tetragonal Ga<sub>2</sub>NiCo<sub>2</sub>PtFe<sub>2</sub> (P-4m2)
functional: SevenNet-l3i5 (machine-learned potential)
remark: without LO-TO splitting
highest optical phonon frequency at Γ: 238 cm-1

LiNbO2 (P63/mmc), -3.6% uniaxial strain along [11-20], other dimensions held
functional: DFT (PBEsol)
electron band mass: 1.33 mₑ